r2SCAN+rVV10 gives monoclinic NpAc2Cs3Te6 [C2/m] a 5p orbital population per Cs atom (occupied states) of 6.0, a VBM-referenced center of mass of the occupied Cs 5p partial DOS of -8.81 eV, a 6d orbital population per Ac atom (occupied states) of 1.8, a 5f orbital population per Ac atom (occupied states) of 0.4, a VBM-referenced center of mass of the occupied Ac 5f partial DOS of -2.58 eV and a 6d orbital population per Np atom (occupied states) of 1.9.

r2SCAN gives monoclinic Al9Ni3Mg2 [C2/c] a 3d orbital population per Ni atom (occupied states) of 8.9, an E_F-referenced center of mass of the occupied Ni 3d partial DOS of -2.74 eV, a 3p orbital population per Al atom (occupied states) of 2.4 and an E_F-referenced center of mass of the occupied Al 3p partial DOS of -4.11 eV.

r2SCAN gives trigonal CsTa3O12Se2 [P-3m1] a 5p orbital population per Cs atom (occupied states) of 6.0, a VBM-referenced center of mass of the occupied Cs 5p partial DOS of -5.60 eV, a 5d orbital population per Ta atom (occupied states) of 2.3, a VBM-referenced center of mass of the occupied Ta 5d partial DOS of -3.76 eV, a 4p orbital population per Se atom (occupied states) of 2.1 and a VBM-referenced center of mass of the occupied Se 4p partial DOS of -4.72 eV.

r2SCAN predicts that K2TlLaF8 [P2/m] has a 5d orbital population per La atom (occupied states) of 0.9, a VBM-referenced center of mass of the occupied La 5d partial DOS of -2.14 eV, a 4f orbital population per La atom (occupied states) of 0.2, a VBM-referenced center of mass of the occupied La 4f partial DOS of -1.30 eV, a 2p orbital population per F atom (occupied states) of 5.6 and a VBM-referenced center of mass of the occupied F 2p partial DOS of -1.26 eV.

r2SCAN predicts that tetragonal SnV4Ta3 [P4/mmm] has a 5d orbital population per Ta atom (occupied states) of 4.1, an E_F-referenced center of mass of the occupied Ta 5d partial DOS of -2.13 eV, a 3d orbital population per V atom (occupied states) of 3.9, an E_F-referenced center of mass of the occupied V 3d partial DOS of -1.74 eV, a 5s orbital population per Sn atom (occupied states) of 1.3 and an E_F-referenced center of mass of the occupied Sn 5s partial DOS of -8.70 eV.

r2SCAN+rVV10 predicts that orthorhombic PbAgK2Br5 [Cmc21] has a 3p orbital population per K atom (occupied states) of 6.0, a VBM-referenced center of mass of the occupied K 3p partial DOS of -12.74 eV, a 4d orbital population per Ag atom (occupied states) of 9.9, a VBM-referenced center of mass of the occupied Ag 4d partial DOS of -2.14 eV, a 6s orbital population per Pb atom (occupied states) of 2.0 and a VBM-referenced center of mass of the occupied Pb 6s partial DOS of -6.91 eV.

r2SCAN gives monoclinic SiO2 [C2/c] a 3p orbital population per Si atom (occupied states) of 0.9, a VBM-referenced center of mass of the occupied Si 3p partial DOS of -4.57 eV, a 2p orbital population per O atom (occupied states) of 5.2 and a VBM-referenced center of mass of the occupied O 2p partial DOS of -2.71 eV.

r2SCAN+rVV10 gives orthorhombic Cd3TeSe2 [Fdd2] a 4d orbital population per Cd atom (occupied states) of 10, a VBM-referenced center of mass of the occupied Cd 4d partial DOS of -8.06 eV, a 5s orbital population per Te atom (occupied states) of 1.9, a VBM-referenced center of mass of the occupied Te 5s partial DOS of -10.58 eV, a 5p orbital population per Te atom (occupied states) of 5.1 and a VBM-referenced center of mass of the occupied Te 5p partial DOS of -1.74 eV.